HSE06 ΔSCF on r2SCAN+rVV10 geometries run on clean m-ZrO2(-111), surface Zr atom (bonded to 6 O, and to Si of the adsorbate; 0.9 Å below the adsorbate-free surface's top heavy atom) beside reacted Si2H6 (split into SiH3 (on O) and SiH3 (on Zr)), adsorbed at an areal density of 0.75/nm² (remark: its lab check passed, but had no case like this; its calibration, in a metal, may not carry over; other products may be lower; less sure for a transition metal in a compound) finished: EB(Zr 3d5/2) (adsorbate-free surface E_vac = 0, calibrated to one experimental line) = 186.30 eV
r2SCAN ΔSCF on r2SCAN+rVV10 geometries run on amorphous InGaZnO4 with 6.9 OH per nm², Zr atom (bonded to 4 Cl, and to 2 O of the surface) of intact adsorbed ZrCl4, coverage 0.86 per nm² (remark: its lab check passed, but had no case like this; one small patch, and a learned potential made the glass; the surface is metastable, as it has a lower form; its calibration, in a metal, may not carry over; a bond of the surface opens; less sure for a transition metal in a compound) finished: EB(Zr 3d5/2) (adsorbate-free surface E_vac = 0, calibrated to one experimental line) = 186.49 eV
RPBE ΔSCF on r2SCAN+rVV10 geometries run on gaseous tetraethoxozirconium (Zr(OEt)4), Zr atom (bonded to 4 O), gas phase, single molecule (remark: its lab check passed, but lacked some of these elements; its calibration, in a metal, may not carry over; less sure for a transition metal in a compound) finished: zirconium 3d5/2 ionisation energy referred to the vacuum level and calibrated against one measured line = 186.44 eV
PBEsol ΔSCF on r2SCAN+rVV10 geometries run on bare, unpassivated (110) NiAl, Zr atom (bonded to 4 N, and to Ni of the surface) of intact adsorbed Zr(NMe2)4, adsorbed at an areal density of 1.08/nm² (remark: its lab check passed, but had no case like this; its calibration, in a metal, may not carry over; less sure for a transition metal in a compound) finished: binding energy of the Zr 3d5/2 photoemission line (zero at the Fermi level, calibrated using one measured line) = 180.10 eV
HSE06 ΔSCF on r2SCAN+rVV10 geometries run on (3NH2 + NH3)/AlN(0001) with one adsorbate on each top-layer Al, Zr atom (bonded to 4 Cl, and to 3 N of the surface) of intact adsorbed ZrCl4, adsorbed at an areal density of 1.00/nm² (remark: its lab check passed, but had no case like this; the slab has an unscreened polarization field; the slab's own field lowers the top's lines by roughly 0.55 eV against the substrate's; its calibration, in a metal, may not carry over; less sure for a transition metal in a compound) finished: EB(Zr 3d5/2) (adsorbate-free surface E_vac = 0, calibrated to one experimental line) = 185.41 eV
r2SCAN ΔSCF on r2SCAN+rVV10 geometries run on dehydrated a-SiO2 (strained, exposed Si sites, 1.4 free OH nm⁻²), Zr atom (in C9H24N3Zr; bonded to 3 N, and to 3 O of the surface) of reacted Zr(NEtMe)4 (split into C9H24N3Zr (on O and Si) and C3H8N (on Si)), adsorbed at an areal density of 0.69/nm² (remark: its lab check passed, but had no case like this; one small patch, and a learned potential made the glass; the surface is metastable, as it has a lower form; its calibration, in a metal, may not carry over; other products may be lower; less sure for a transition metal in a compound) finished: EB(Zr 3d5/2) (adsorbate-free surface E_vac = 0, calibrated to one experimental line) = 186.16 eV
r2SCAN ΔSCF on r2SCAN+rVV10 geometries run on gaseous tetrakis(tert-butoxo)zirconium (Zr(OtBu)4), Zr atom (bonded to 4 O), gas phase, single molecule (remark: its lab check passed, but lacked some of these elements; its calibration, in a metal, may not carry over; less sure for a transition metal in a compound) finished: zirconium 3d5/2 ionisation energy referred to the vacuum level and calibrated against one measured line = 186.44 eV
PBEsol ΔSCF on r2SCAN+rVV10 geometries run on Si(100)-(2×1) with the dangling bond of every dimer atom saturated by one H, Zr atom (in Cl3Zr; bonded to 3 Cl, and to Si of the surface) of the adsorbed product of the step Si-H* + ZrCl4 → Si-ZrCl3* + HCl, adsorbed at an areal density of 0.85/nm² (remark: its lab check passed, but had no case like this; its calibration, in a metal, may not carry over; the product may have lower forms; less sure, as electrons probably drifted into a level that the hole pulls down; less sure for a transition metal in a compound) finished: EB(Zr 3d5/2) (adsorbate-free surface E_vac = 0, calibrated to one experimental line) = 185.98 eV
RPBE ΔSCF on r2SCAN+rVV10 geometries run on bare, unpassivated (110) RuAl, Zr atom (bonded to 3 N and 5 C) of intact adsorbed ZrCp(NMe2)3, adsorbed at an areal density of 1.00/nm² (remark: its lab check passed, but had no case like this; its calibration, in a metal, may not carry over; less sure for a transition metal in a compound) finished: binding energy of the Zr 3d5/2 photoemission line (zero at the Fermi level, calibrated using one measured line) = 180.24 eV
PBEsol ΔSCF on r2SCAN+rVV10 geometries run on Si0.5Ge0.5(100)-2×1 with 1 ML of H (one on every dimer atom), Zr atom (bonded to 4 Cl and H) of intact adsorbed ZrCl4, adsorbed at an areal density of 0.82/nm² (remark: its lab check passed, but had no case like this; one random arrangement of the alloy; its calibration, in a metal, may not carry over; less sure, as electrons probably drifted into a level that the hole pulls down; less sure for a transition metal in a compound) finished: EB(Zr 3d5/2) (adsorbate-free surface E_vac = 0, calibrated to one experimental line) = 186.85 eV
HSE06 ΔSCF on r2SCAN+rVV10 geometries run on gaseous (cyclopentadienyl)tris(dimethylamido)zirconium (ZrCp(NMe2)3), Zr atom (bonded to 3 N and 5 C), gas phase, single molecule (remark: its lab check passed, but lacked some of these elements; its calibration, in a metal, may not carry over; less sure for a transition metal in a compound) finished: zirconium 3d5/2 ionisation energy referred to the vacuum level and calibrated against one measured line = 185.40 eV
HSE06 ΔSCF on r2SCAN+rVV10 geometries run on bare, unpassivated (100) MgO, Zr atom (bonded to 4 Cl, and to O of the surface) of intact adsorbed ZrCl4, adsorbed at an areal density of 0.71/nm² (remark: its lab check passed, but had no case like this; its calibration, in a metal, may not carry over; a bond of the surface opens; less sure, as electrons probably drifted into a level that the hole pulls down; less sure for a transition metal in a compound) finished: EB(Zr 3d5/2) (adsorbate-free surface E_vac = 0, calibrated to one experimental line) = 186.95 eV
r2SCAN ΔSCF on r2SCAN+rVV10 geometries run on hydroxylated α-Al2O3(0001) surface with 15.3 bridging OH groups per nm², Zr atom (in C9H17N2Zr; bonded to 2 N and 5 C, and to 3 O of the surface) of the adsorbed product of the step O-H* + ZrCp(NMe2)3 → O-Zr(C5H5)(NMe2)2* + HNMe2, adsorbed at an areal density of 0.73/nm² (remark: its lab check passed, but had no case like this; its calibration, in a metal, may not carry over; the product may have lower forms; less sure for a transition metal in a compound) finished: EB(Zr 3d5/2) (adsorbate-free surface E_vac = 0, calibrated to one experimental line) = 185.11 eV
HSE06 ΔSCF on r2SCAN+rVV10 geometries run on β-Si3N4(0001) termination carrying 6.0 NH2 + 6.0 NH per nm², Zr atom (in C4H14N3Zr; bonded to 3 N, and to 2 N of the surface) of the adsorbed product of the step N-Zr(NMe2)3* + NH3 → N-Zr(NH2)(NMe2)2* + HNMe2 (earlier: Zr(NMe2)4 binds at N-H and loses NMe2 as HNMe2), adsorbed at an areal density of 0.67/nm² (remark: its lab check passed, but had no case like this; its calibration, in a metal, may not carry over; the product may have lower forms; less sure for a transition metal in a compound) finished: EB(Zr 3d5/2) (adsorbate-free surface E_vac = 0, calibrated to one experimental line) = 184.14 eV
RPBE ΔSCF on r2SCAN+rVV10 geometries run on Ir(111), with a quarter layer of O in fcc hollows (2×2), Zr atom (bonded to 4 Cl, and to O and Ir of the surface) of intact adsorbed ZrCl4, coverage 0.98 per nm² (remark: its lab check passed, but had no case like this; its calibration, in a metal, may not carry over; less sure for a transition metal in a compound) finished: binding energy of the Zr 3d5/2 photoemission line (zero at the Fermi level, calibrated using one measured line) = 180.85 eV
RPBE ΔSCF on r2SCAN+rVV10 geometries run on bare, unpassivated (100) ZrN (remark: its lab check passed, but had no case like this; its calibration, in a metal, may not carry over) finished: binding energy of zirconium 3d5/2 core electrons in the bulk interior, relative to the Fermi energy and calibrated to one measured line = 179.66 eV